Computed values

gas-phase dissociative electron attachment e⁻ + InH2(NMe2) → InH(NMe2)⁻ + H by r2SCAN-D4//ωB97X-D3(BJ) (remark: not checked against measurements) => thermodynamic threshold energy at 0 K 1.33 eV
reaction InCl2(PH3)(g) + e⁻ → InCl(PH3)⁺(g) + Cl(g) + 2e⁻ by PBE0-D3(BJ)//ωB97X-D3(BJ) (remark: not checked against measurements) => thermodynamic threshold energy at 0 K 10.35 eV
reaction CH2SH(g) + e⁻ → CH2⁺(g) + SH(g) + 2e⁻, parent molecule: sulfanylmethyl radical by ωB97M-V//ωB97X-D3(BJ) (remark: not checked against measurements) => thermodynamic threshold energy at 0 K 14.14 eV
gas-phase dissociative electron attachment e⁻ + SnMeF2 → SnF2⁻ + CH3 by PBE0-D3(BJ)//ωB97X-D3(BJ) (remark: not checked against measurements) => thermodynamic threshold energy at 0 K -0.32 eV
dissociative (e,2e) reaction of gas-phase BF(NH2)2 leading to neutral B(NH2)2 and the F⁺ ion by ωB97M-V//ωB97X-D3(BJ) (remark: not checked against measurements) => thermodynamic threshold energy at 0 K 24.70 eV
gas-phase dissociative ionization e⁻ + ZnH(SMe) → ZnH⁺ + SMe + 2 e⁻ by r2SCAN-D4//ωB97X-D3(BJ) (remark: not checked against measurements) => thermodynamic threshold energy at 0 K 11.37 eV
the gas-phase dissociative ionization e⁻ + CClBrI → CClI + Br⁺ + 2 e⁻ by ωB97M-V//ωB97X-D3(BJ) (remark: not checked against measurements) => thermodynamic threshold energy at 0 K 14.01 eV
dissociative (e,2e) reaction of gas-phase FeH2(CO)2 leading to neutral FeH(CO)2 and the H⁺ ion by PBE0-D3(BJ)//ωB97X-D3(BJ) (remark: not checked against measurements; a ground state's spin is unsure) => thermodynamic threshold energy at 0 K 16.09 eV
gas-phase ion-pair formation e⁻ + AlCl2(NEtMe) → AlCl2⁻ + NEtMe⁺ (rearranged) + e⁻ by ωB97M-V//ωB97X-D3(BJ) (remark: not checked against measurements) => thermodynamic threshold energy at 0 K 6.78 eV
gas-phase DEA channel Pt(CO)3(NH3) + e⁻ → Pt(CO)3⁻ + NH3 by B2GP-PLYP-D3(BJ)//ωB97X-D3(BJ) (remark: not checked against measurements) => thermodynamic threshold energy at 0 K -1.05 eV
dissociative (e,2e) reaction of gas-phase SiCl2I leading to neutral SiCl2 and the I⁺ ion by CCSD(T)//ωB97X-D3(BJ) (remark: not checked against measurements) => thermodynamic threshold energy at 0 K 11.55 eV
gas-phase DEA reaction PtI2 + e⁻ → PtI⁻ + I by CCSD(T)//ωB97X-D3(BJ) (remark: not checked against measurements) => thermodynamic threshold energy at 0 K 0.16 eV